Simulation summary

Q: What does PBEsol+SOC give for bct In (+0.5% biaxial strain in the (001) plane)?
A: The near-Fermi-level density of states (DOS, window half-width ≈ 0.2 eV) is 0.440 states/eV per atom and the average Fermi velocity is 14.98 10⁵ m/s.

Q: What does SCAN give for IrSn₂ (Fm3̄m, No. 225)?
A: The near-Fermi-level density of states (DOS, window half-width ≈ 0.2 eV) is 0.380 states/eV per atom.

Q: What does DFT (PBEsol) give for β-LiAl (+3% uniaxial strain along [111], other dimensions held)?
A: The near-Fermi-level density of states (DOS, window half-width ≈ 0.2 eV) is 0.182 states/eV per atom, the average Fermi velocity is 5.751 10⁵ m/s, the Drude plasma energy ħω_p averaged over directions is 3.150 eV, the c-axis unscreened plasma energy is 3.613 eV, the directionally averaged resistivity–mean free path product is 33.51 10⁻¹⁶ Ω m² and the (ρλ)_ab is 41.57 10⁻¹⁶ Ω m².

Q: What does r2SCAN meta-GGA give for TaWTi₂ (Fm3̄m, No. 225)?
A: The near-Fermi-level density of states (DOS, window half-width ≈ 0.2 eV) is 1.735 states/eV per atom, the average Fermi velocity is 3.973 10⁵ m/s, the modulus of rigidity (Hill average) is 30.74 GPa, the Hill Young's modulus EH is 87.12 GPa, the elastic stiffness coefficient c11 is 200.7 GPa and the elastic stiffness coefficient c12 is 162.6 GPa.